Calculated properties

Ni(CH3NC(CH3)NCH2)(Me-amd) adsorbed on Ni(111), Me-amd: N,N'-dimethylacetamidinate
functional: rev-vdW-DF2
net QTAIM charge on the adsorbate: -0.61 e
adsorption-induced work function change at a coverage of one adsorbate per 1.32 nm²: -1.55 eV
maximum harmonic vibrational wavenumber of the adsorbate: 3037 cm-1

CH3OH on acac-precovered Ir(111) (1.9 acac/nm²), 1.61 nm² cell, acac: acetylacetonate
functional: rev-vdW-DF2
net QTAIM charge on the adsorbate: 0.07 e
work-function difference between the surface with and without the adsorbate: -0.22 eV
maximum harmonic vibrational wavenumber of the adsorbate: 3028 cm-1

adsorbed RuOF4 on Ru(0001) with preadsorbed Al at 13.8 atoms/nm², surface cell area 1.02 nm²
functional: rev-vdW-DF2
remark: an adsorbed state may be short-lived; it may split as it lands
net QTAIM charge on the adsorbate: -3.81 e
work-function difference between the surface with and without the adsorbate: 1.20 eV
maximum harmonic vibrational wavenumber of the adsorbate: 605 cm-1

SiCl4 adsorbed on a silicon-terminated Mo3Si(110) slab precovered with 5.9 iodine atoms per nm², surface cell area 1.35 nm²
functional: rev-vdW-DF2
net QTAIM charge on the adsorbate: -0.02 e
work-function difference between the surface with and without the adsorbate: -0.04 eV
maximum harmonic vibrational wavenumber of the adsorbate: 594 cm-1